With PBEsol ΔSCF on r²SCAN+rVV10 geometries, we obtain for a surface Ta atom (bonded to 3 N, and to Ru of the adsorbate; level with the adsorbate-free surface's top heavy atom; one of 3 alike) beside reacted RuO4 (split into Ru (on Ta) and 4 × O (on Ta)) on bare θ-TaN(0001), ending in Ta (surface coverage 1.12 nm⁻²) (remark: its lab check passed, but had no case like this; the surface is metastable, as it has a lower form; its calibration, in a metal, may not carry over; other products may be lower) a Ta 4f7/2 core-level binding energy relative to E_F (calibrated against one experimental peak) of 22.75 eV.